DFT results

crystal  space group  system  theory  remark  result
MoRh3Al2  P4/mmm  -  HSE  -  calculated band gap Eg 0.0 eV
CaBiS2Br  C2/m  -  LDA  doubtful: it includes the strain energy of another functional's geometry  ΔEf -1.4 eV per atom
MgPb4S5  R3m  -  GGA-PBEsol  without LO-TO splitting  highest Γ-point phonon frequency 345 cm^-1
LiZn2GaSe4  I-42m  -  HSE  -  calculated band gap Eg 2.7 eV
BaCuYSe3  P2_1/m  -  GGA-PBEsol  -  mass density 5.609 g/cm³; average nearest-neighbour interatomic distance 2.707 Å; unit cell dimension a 8.698 Å; lattice parameter b 4.093 Å; c lattice constant 9.091 Å; lattice parameter β (conventional cell) 105.6 °
ScGaAlN3  I4mm  -  r²SCAN  -  unit cell dimension a 3.056 Å; c lattice constant 12.65 Å; mass density 5.165 g/cm³; average nearest-neighbour interatomic distance 2.028 Å; distance from gallium to the closest atom in its first coordination shell 1.995 Å; largest Ga–ligand distance in the first coordination shell 2.231 Å
Ga7N2P2As3  R3m  under biaxial strain of +1.5% in the (0001) plane, other dimensions fixed  HSE  -  strain energy per atom 5.473 meV atom⁻¹; average in-plane normal stress (+ tensile, − compressive) 2.983 GPa
LuClI2  P2_1/m  -  HSE06+D3(BJ)  -  V/N 32 Å³ per atom
Sc2RuCo  P4/mmm  -  GGA-PBEsol  without LO-TO splitting  highest Γ-point phonon frequency 324 cm^-1
HfV2S2Se4  P3m1  -  HISS  -  magnetic moment 0.2 μB per atom
VNi  Cmmm  -  r²SCAN  -  ΔEf -0.1 eV per atom
Sr2Au2GeSi  P4mm  -  r²SCAN  -  ΔEf -0.5 eV per atom